DFT results

* otherwise clean Si(001)-2×1, with its top layer of Ge, reaction GeCl3* → GeCl2* + Cl* (decomposition of an adsorbed fragment; the group's Cl moves to a surface Ge atom that is two bonds from its site, and its Ge atom bonds to a surface Ge atom that is two bonds from its site) at the two atoms of one dimer (Ge-GeCl3 and Ge-Cl), 2.36 nm² cell: r2SCAN+rVV10 (remark: a state with two lone dangling bonds may have a lower, spin-polarized form) Cl–Ge distance for the bond formed in the reaction, in the product 2.18 Å, product-state bond length of the newly formed Ge–Ge bond 2.55 Å